Calculated properties

At the optB88-vdW level, a 2D sheet of 1T-Se2Ti (5 layers thick) shows a cleavage energy of 0.4 J/m².